DFT results

- LaRh3Sn2 (P6/mmm, #191): r2SCAN meta-GGA mean Bader basin volume (La) 22.7 Å³, mean Bader basin volume (Rh) 20.7 Å³, mean Bader basin volume (Sn) 17.9 Å³
- Ca8In2Bi (C2/m, #12): r2SCAN meta-GGA electrons per atom (filled shells, Bi 6p) 4.8, band centre from the Fermi level (filled shells, Bi 6p) -2.83 eV